PBEsol run on K2Ag2SeTe (#99), -1% biaxial strain in the (001) plane finished: a = 4.529 Å, length of lattice vector c = 7.827 Å, density = 5.178 g cm⁻³, mean NN distance = 2.986 Å, shortest Se–neighbor distance in the first coordination shell = 2.794 Å, longest center-to-vertex distance in the Se coordination polyhedron = 2.794 Å
PBE run on YSc2Al2N5 (#160) finished: a = 3.142 Å, length of lattice vector c = 38.37 Å, density = 4.598 g cm⁻³, mean NN distance = 2.197 Å, shortest Sc–neighbor distance in the first coordination shell = 2.237 Å, longest center-to-vertex distance in the Sc coordination polyhedron = 2.244 Å
PBE run on FeCoNi2 (Pmm2), -0.5% uniaxial strain along [001] finished: a = 2.501 Å, cell length b = 3.530 Å, length of lattice vector c = 5.051 Å, density = 8.646 g cm⁻³, mean NN distance = 2.481 Å, shortest Ni–neighbor distance in the first coordination shell = 2.474 Å
PBEsol run on MgZnAl4O8 (F-43m), +0.75% biaxial strain in the (111) plane finished: a = 8.131 Å, density = 4.023 g cm⁻³, mean NN distance = 1.927 Å, shortest O–neighbor distance in the first coordination shell = 1.919 Å, longest center-to-vertex distance in the O coordination polyhedron = 1.961 Å, strain component in the direction normal to (111) = -0.403 %
PBEsol run on RuCoNiSi6 (#107) finished: a = 3.790 Å, length of lattice vector c = 16.84 Å, density = 5.316 g cm⁻³, mean NN distance = 2.326 Å, shortest Co–neighbor distance in the first coordination shell = 2.293 Å, longest center-to-vertex distance in the Co coordination polyhedron = 2.322 Å
PBE run on ScAlO3 (#140) finished: a = 5.170 Å, length of lattice vector c = 7.200 Å, density = 4.140 g cm⁻³, mean NN distance = 1.925 Å [experiment: ScAlO3 (perovskite, Pnma): density = 4.28 g/cm³]
PBEsol run on TiTa2NbCo8 (#160), +1.6% uniaxial strain along [0001] finished: a = 4.664 Å, length of lattice vector c = 23.31 Å, density = 11.05 g cm⁻³, mean NN distance = 2.452 Å, shortest Co–neighbor distance in the first coordination shell = 2.307 Å, longest center-to-vertex distance in the Co coordination polyhedron = 2.375 Å
PBE run on Dy2Fe14Ga3C2 (#12) finished: a = 9.731 Å, cell length b = 8.537 Å, length of lattice vector c = 6.511 Å, conventional unit-cell parameter β = 98.80 °
PBE+D3(BJ) run on Ti2Sn2S7Se (#156), +1.6% uniaxial strain along [1-100] finished: a = 3.580 Å, length of lattice vector c = 23.07 Å, density = 4.166 g cm⁻³, mean strain normal to the load axis = -0.353 %
PBE run on ScGaO3 (R32), at 16 GPa finished: a = 5.102 Å, length of lattice vector c = 13.65 Å, density = 5.265 g cm⁻³, mean NN distance = 1.966 Å, shortest O–neighbor distance in the first coordination shell = 1.937 Å, longest center-to-vertex distance in the O coordination polyhedron = 2.174 Å
r²SCAN run on Hf2ZrTiO8 (#8) finished: a = 11.04 Å, cell length b = 3.950 Å, length of lattice vector c = 7.869 Å, density = 6.454 g cm⁻³, mean NN distance = 2.006 Å, conventional unit-cell parameter β = 110.7 °
rev-vdW-DF2 run on SiC (#194), at 2 GPa finished: a = 3.089 Å, length of lattice vector c = 6.654 Å, density = 2.422 g cm⁻³, mean NN distance = 1.783 Å, shortest Si–neighbor distance in the first coordination shell = 1.783 Å, longest center-to-vertex distance in the Si coordination polyhedron = 1.783 Å [experiment: SiC (phase not stated) at ambient pressure: density = 3.21 g/cm³ (300 K)]
PBEsol run on Pt2Si (I4/mmm) finished: a = 3.930 Å, length of lattice vector c = 5.943 Å, density = 15.13 g cm⁻³, mean NN distance = 2.464 Å [experiment: a = 3.93, c = 5.92 Å (ZrH2 type), density = 16.268 g/cm³ (X-ray)]
LDA run on K2Zn3N2Te (#191), at 1.5 GPa finished: a = 6.119 Å, length of lattice vector c = 5.626 Å, density = 3.914 g cm⁻³, mean NN distance = 2.249 Å, shortest Te–neighbor distance in the first coordination shell = 3.533 Å, longest center-to-vertex distance in the Te coordination polyhedron = 3.533 Å
PBE run on δ′-NbN (P63/mmc) finished: a = 2.982 Å, length of lattice vector c = 5.566 Å, density = 8.286 g cm⁻³, mean NN distance = 2.214 Å [experiment: a = 2.97, c = 5.55 Å (δ'); NbN (δ, cubic, B1 (rock-salt), Fm-3m): density = 8.47 g/cm³ (calculated from X-ray lattice constants)]
r²SCAN run on SrAl2TiO6 (#155), at 3 GPa finished: a = 5.169 Å, length of lattice vector c = 12.84 Å, density = 4.787 g cm⁻³, mean NN distance = 1.905 Å, shortest Ti–neighbor distance in the first coordination shell = 1.911 Å, longest center-to-vertex distance in the Ti coordination polyhedron = 1.911 Å
PBE+U run on Cs2KCr2F9 (P63/mmc) finished: a = 6.199 Å, length of lattice vector c = 15.62 Å
PBEsol run on FeNbO4 (Cmmm), spins ferromagnetic finished: a = 6.523 Å, cell length b = 6.703 Å, length of lattice vector c = 3.023 Å, density = 5.345 g cm⁻³, mean NN distance = 1.981 Å
r²SCAN run on Pb3Zr2TiO9 (Pm), +1.6% biaxial strain in the (010) plane finished: a = 4.311 Å, cell length b = 4.026 Å, length of lattice vector c = 12.42 Å, density = 7.675 g cm⁻³, mean NN distance = 2.052 Å, shortest Zr–neighbor distance in the first coordination shell = 1.992 Å
PBEsol run on MgHfTiO5 (#38), -1% biaxial strain in the (100) plane finished: a = 10.26 Å, cell length b = 3.818 Å, length of lattice vector c = 9.895 Å, density = 5.668 g cm⁻³, mean NN distance = 1.942 Å, shortest Ti–neighbor distance in the first coordination shell = 1.794 Å
PBE run on ScGa2AlN4 (P4mm) finished: a = 3.067 Å, length of lattice vector c = 8.500 Å, density = 5.555 g cm⁻³, mean NN distance = 2.061 Å
PBE run on Fe3Pt2Ni5 (#12), +3% biaxial strain in the (001) plane finished: a = 8.787 Å, cell length b = 2.712 Å, length of lattice vector c = 10.68 Å, density = 11.25 g cm⁻³, mean NN distance = 2.518 Å, shortest Fe–neighbor distance in the first coordination shell = 2.435 Å
PBEsol run on MoWAl2N4 (#156) finished: a = 2.977 Å, length of lattice vector c = 23.00 Å, density = 7.334 g cm⁻³, mean NN distance = 1.898 Å
PBE+U run on CsBe3FeF9 (#1) finished: a = 6.923 Å, cell length b = 6.941 Å, length of lattice vector c = 10.04 Å
PBEsol run on MgAl2S2Se2 (#109) finished: a = 7.372 Å, length of lattice vector c = 10.48 Å, density = 3.503 g cm⁻³, mean NN distance = 2.462 Å, shortest Mg–neighbor distance in the first coordination shell = 2.424 Å, longest center-to-vertex distance in the Mg coordination polyhedron = 2.528 Å
PBEsol run on Ga-I, -2.4% uniaxial strain along [010] finished: a = 4.542 Å, cell length b = 7.463 Å, length of lattice vector c = 4.533 Å, density = 6.029 g cm⁻³, mean NN distance = 2.476 Å, shortest Ga–neighbor distance in the first coordination shell = 2.476 Å [experiment: Ga (A11, Cmce): a = 4.52 Å (293 K, on the paper's own axes); unstrained Ga (orthorhombic, Cmce): density = 5.907 g/cm³ (293 K)]
PBE run on TaWC2 (P4/mmm) finished: a = 3.128 Å, length of lattice vector c = 4.440 Å, density = 14.86 g cm⁻³, mean NN distance = 2.212 Å
PBEsol run on trirutile MgTa2O6, +3.6% uniaxial strain along [001] finished: a = 4.679 Å, length of lattice vector c = 9.511 Å, density = 7.690 g cm⁻³, mean NN distance = 1.995 Å, shortest Ta–neighbor distance in the first coordination shell = 1.978 Å, longest center-to-vertex distance in the Ta coordination polyhedron = 2.015 Å [experiment: unstrained MgTa2O6 (trirutile, P42/mnm): a = 4.719, c = 9.2 Å]
PBEsol run on HfZr2NbO8 (#115), -3% biaxial strain in the (110) plane finished: a = 3.539 Å, length of lattice vector c = 9.914 Å, density = 7.790 g cm⁻³, mean NN distance = 2.063 Å, shortest Zr–neighbor distance in the first coordination shell = 2.072 Å, longest center-to-vertex distance in the Zr coordination polyhedron = 2.074 Å
r²SCAN+D3(BJ) run on WMo2ReS8 (Cm) finished: a = 25.23 Å, cell length b = 3.164 Å, length of lattice vector c = 5.503 Å, density = 6.341 g cm⁻³, mean NN distance = 2.391 Å, conventional unit-cell parameter β = 102.6 °
PBEsol run on Hf2Zr2CN3 (#44) finished: a = 4.548 Å, cell length b = 4.550 Å, length of lattice vector c = 9.125 Å, density = 10.44 g cm⁻³, mean NN distance = 2.251 Å, shortest C–neighbor distance in the first coordination shell = 2.223 Å
PBEsol run on fluorite-type MgF2, at 16 GPa finished: a = 4.748 Å, density = 3.867 g cm⁻³, mean NN distance = 2.056 Å, shortest Mg–neighbor distance in the first coordination shell = 2.056 Å, longest center-to-vertex distance in the Mg coordination polyhedron = 2.056 Å, dilatation ΔV/V = -10.35 % [experiment: MgF2 (sellaite, P42/mnm) at ambient pressure: density = 3.1 g/cm³]